DFT results

bare InP(110) surface, reaction Hf(NMe2)4 → Hf(NMe2)3* + NMe2* (dissociative adsorption), 1.47 nm² cell / r²SCAN+rVV10 / length of the new Hf-P bond in the product: 2.56 Å / length of the new N-In bond in the product: 2.10 Å